DFT results

* TeOF2 (Pca2_1): HSE06+D3(BJ) (remark: without LO-TO splitting) ω_max(Γ) 783 cm^-1
* CaHfSe3 (P-1): hybrid DFT (HSE06) V/N 27.5 A^3/atom
* MgHfGa2 (P4/mmm): MACE-MPA-0 (machine-learned potential) shear modulus (VRH average) 54.55 GPa, Young's modulus (Voigt–Reuss–Hill average) 135.9 GPa, C11 141.0 GPa, C12 53.20 GPa, C13 66.18 GPa, C33 149.8 GPa
* MoSi5Sn6 (P3m1): DFT (r2SCAN) V/N 27.8 A^3/atom